We ran r²SCAN+U on A-site-ordered perovskite LaCu3Cr4O12 and found that its electric field gradient Vzz at La is 0.00 ×10²¹ V/m², its electric field gradient Vzz at Cu is -12.0 ×10²¹ V/m², its asymmetry parameter of the electric field gradient at Cu is 0.18, its Cu quadrupolar coupling constant CQ (absolute value) is 63.7 MHz, its highest pure quadrupole resonance frequency of copper is 32.0 MHz and its electric field gradient Vzz at Cr is -0.96 ×10²¹ V/m².
We ran r²SCAN+U on NiPtSnO6 (#102) and found that its electric field gradient Vzz at Ni is -1.25 ×10²¹ V/m², its asymmetry parameter of the electric field gradient at Ni is 0.47, its Ni quadrupolar coupling constant CQ (absolute value) is 4.89 MHz, its highest pure quadrupole resonance frequency of nickel is 2.53 MHz, its electric field gradient Vzz at Sn is 8.03 ×10²¹ V/m² and its asymmetry parameter of the electric field gradient at Sn is 0.23.
When CsPb2GaF8 (#2) is calculated with r2SCAN meta-GGA, the electric field gradient Vzz at Ga is 3.16 ×10²¹ V/m², the asymmetry parameter of the electric field gradient at Ga is 0.88, the Ga quadrupolar coupling constant CQ (absolute value) is 13.1 MHz and the highest pure quadrupole resonance frequency of gallium is 7.34 MHz.
When Na2LiGaI4 (P2/m) is calculated with r²SCAN+rVV10, the electric field gradient Vzz at Li is 0.00 ×10²¹ V/m², the electric field gradient Vzz at Ga is -0.24 ×10²¹ V/m², the asymmetry parameter of the electric field gradient at Ga is 0.75, the Ga quadrupolar coupling constant CQ (absolute value) is 1.00 MHz and the highest pure quadrupole resonance frequency of gallium is 0.546 MHz.
We ran r2SCAN meta-GGA on CsNa(BF4)2 (#148) and found that its electric field gradient Vzz at Cs is 4.94 ×10²¹ V/m², its asymmetry parameter of the electric field gradient at Cs is 0.00, its Cs quadrupolar coupling constant CQ (absolute value) is 0.410 MHz, its highest pure quadrupole resonance frequency of cesium is 0.088 MHz, its electric field gradient Vzz at Na is 0.096 ×10²¹ V/m² and its asymmetry parameter of the electric field gradient at Na is 0.00.
We ran r2SCAN meta-GGA on Hf2RhGe (#11) and found that its electric field gradient Vzz at Rh is 7.59 ×10²¹ V/m², its asymmetry parameter of the electric field gradient at Rh is 0.46, its electric field gradient Vzz at Ge is 4.61 ×10²¹ V/m², its asymmetry parameter of the electric field gradient at Ge is 0.13, its Ge quadrupolar coupling constant CQ (absolute value) is 21.8 MHz and its highest pure quadrupole resonance frequency of germanium is 3.63 MHz.
When TiVGeN (#164) is calculated with r2SCAN meta-GGA, the electric field gradient Vzz at Ti is 0.73 ×10²¹ V/m², the asymmetry parameter of the electric field gradient at Ti is 0.00, the Ti quadrupolar coupling constant CQ (absolute value) is 4.36 MHz, the highest pure quadrupole resonance frequency of titanium is 0.934 MHz, the electric field gradient Vzz at V is -0.33 ×10²¹ V/m² and the asymmetry parameter of the electric field gradient at V is 0.00.
When LaMgNiAl (#36) is calculated with r2SCAN meta-GGA, the electric field gradient Vzz at La is -9.48 ×10²¹ V/m², the asymmetry parameter of the electric field gradient at La is 0.59, the La quadrupolar coupling constant CQ (absolute value) is 47.2 MHz, the highest pure quadrupole resonance frequency of lanthanum is 9.75 MHz, the electric field gradient Vzz at Mg is 1.08 ×10²¹ V/m² and the asymmetry parameter of the electric field gradient at Mg is 0.12.